DFT results

Compound	Space group	System	Method	Remark	Result
hexagonal BaGe3O4	P-62c, #190	-	GGA-PBEsol	-	single-crystal elastic constant C13 21.94 GPa; single-crystal elastic constant C33 171.9 GPa; single-crystal elastic constant C44 39.71 GPa; Hill-averaged Poisson ratio 0.292
monoclinic C2F3N	P21/c, #14	at 1.5 GPa	HSE06+D3(BJ)	doubtful	hole effective mass (harmonic mean over directions) 5.761 m0
orthorhombic Co-Pt-Pd-Ni compound Co3Pt2PdNi2	Pmmm, #47	+1.2% uniaxial strain along [001]	GGA-PBEsol	-	net magnetic moment μ 1.02 μ_B/atom
orthorhombic Cr-Ni compound CrNi5	Cmmm, #65	-	PET-OMat-S (machine-learned potential)	-	B0 191 GPa
triclinic Sc2Si4O11	P-1, #2	-	rev-vdW-DF2	doubtful	hole effective mass (harmonic mean over directions) 5.993 m0
Mn5Ga6	Immm	-	r²SCAN	doubtful	formation energy -0.17 eV per atom
rhombohedral SmOF	R-3m, #166	-	SevenNet-0 (machine-learned potential)	-	volume 14.5 Å³ per atom
triclinic C11H17NO3	P1, #1	+0.75% uniaxial strain along [001]	HSE06+D3(BJ)	-	calculated smallest direct gap 5.661 eV
trigonal Pb3Sn3S4Se2	P3m1, #156	-3% uniaxial strain along [11-20]	MACE-MPA-0 (machine-learned potential)	-	volume 26.9 Å³ per atom
Ru4Rh2NiAl7	C2/m	-	LDA	-	DOS near EF (about ±0.4 eV) 0.339 states/eV per atom
orthorhombic calcium aluminum copper sulfide CaAlCuS3	Cmcm, #63	-	r²SCAN	-	calculated bandgap 1.58 eV
orthorhombic ordered SnSe0.5Te0.5	Pmn21, #31	+2.4% uniaxial strain along [100], other dimensions held	r²SCANh	-	calculated smallest direct gap 1.314 eV
hexagonal V2CSb	P63/mmc, #194	+4.5% biaxial strain in the (0001) plane, other dimensions held	HSE	-	calculated bandgap 0.00 eV
Sc2V2O7	C2/m	spins ferromagnetic	SCAN	-	largest single-site spin moment (m_max) 1.026 μB
monoclinic Mg-Pb-Cu-In compound Mg3Pb3Cu4In4	C2/m, #12	C2/m order with 100% unlike pairs	GGA-PBEsol	-	a 6.236 Å; b lattice parameter 6.130 Å; cell length c 15.36 Å; density ρ 8.085 g/cc; ⟨dNN⟩ 2.858 Å; conventional unit cell angle β 99.87 degrees
tetragonal strontium nickel antimonide SrNi2Sb2	I4/mmm, #139	-	GGA-PBEsol	-	a 4.399 Å; cell length c 10.71 Å; density ρ 7.191 g/cc; ⟨dNN⟩ 2.687 Å